Simulation summary

We ran r2SCAN+rVV10 on the reaction Si-N + HBr → Si-Br + H-N of one molecule with one Si-N bond in amorphous SiCN:H with a hydrogen content of 39 at.% (simulation cell Si36N22C28H54) (at one 1.77 Å bond picked for a low transition state, with the attacked Si bonded to 1 H, 1 N and 2 C, and the leaving N to 1 H and 2 Si at angles of 114° and 121° to the bond, with the molecule beside it, before it reacts) (remark: the glass is a bond-switching model) and found that its Si–N distance for the scissile bond (attacked to departing atom) is 1.77 Å, its interatomic distance from the attacked Si center to the Br of the reacting molecule is 4.49 Å, its distance d(Br–H) between the molecule's Br and the H being transferred is 1.43 Å and its distance between the leaving-group nitrogen and the transferring hydrogen is 5.58 Å.
When the reaction Si-N + HF → Si-F + H-N of one molecule with one Si-N bond in amorphous-phase Si4O5N2 (at one 1.73 Å bond picked as typical, with the attacked Si bonded to 2 O and 2 N, and the leaving N to 3 Si at angles of 131° and 131° to the bond, at the transition state) is calculated with r2SCAN+rVV10 (remark: a learned potential made the glass; the highest of 2 saddles; the attacked bond doesn't fully break; a higher saddle may lie on the way), the Si–N distance for the scissile bond (attacked to departing atom) is 1.84 Å, the interatomic distance from the attacked Si center to the F of the reacting molecule is 2.06 Å, the distance d(F–H) between the molecule's F and the H being transferred is 1.52 Å and the distance between the leaving-group nitrogen and the transferring hydrogen is 1.08 Å.